Formula & Case & Functional & Normal kinetic energy of SiH at 7.28 fs [eV] & Normal kinetic energy of SiH at 13.63 fs [eV] & Normal kinetic energy of SiH at 21.46 fs [eV] & Normal kinetic energy of SiH at 30.11 fs [eV] & Normal kinetic energy of SiH at 40.53 fs [eV] & Normal kinetic energy of SiH at 53.05 fs [eV] \\
\hline
H-passivated Si(110) (one H per top-layer Si) & recoil ejection of SiH from the surface, kick 25° from the outward normal at a random open azimuth to the group SiH as a whole, which has 3 Si-Si bonds to the surface and whose Si lies 1.22 Å below the highest atom, 1.25 nm² cell at 0 K, one trajectory after a recoil of 11.61 eV & r2SCAN molecular dynamics & 8.50 & 7.04 & 5.36 & 3.97 & 3.06 & 2.26 \\